Calculated properties

Compound	Symmetry	Case	Functional	Computed band-gap energy [eV]
WSb2S	C2/m	(010)-oriented surface, film 4.8 angstroms in thickness	HSE06	0.99
NaAcPo2	R-3m	(10-10)-oriented surface, film 8.3 angstroms in thickness	HSE06	1.69
AgAuAl2O4	P-6m2	(11-20)-oriented surface, film 7.2 angstroms in thickness	HSE06	1.59
Pd4Cu	I4/mmm	-	PBEsol	0.00
Rh3Cu	R-3m	(11-20)-oriented surface, film 5.3 angstroms in thickness	HSE06	0.00
ordered Sc0.5In0.5N	Pmma	(100)-oriented surface, film 11.3 angstroms in thickness	vdW-DF-cx	0.00
KAuCl2	C2/m	(100) surface, 8.1 Å film	HSE06	5.13
TaW5	C2/m	(110)-oriented surface, film 6.0 angstroms in thickness	PBEsol	0.00